DFT results

* ScAlAs₂ (space group #115): DFT-HSE06 calculated band gap 1.62 eV
* ScAlN₂ (space group #123), +2.4% [110] uniaxial strain: B3LYP calculated band gap 2.30 eV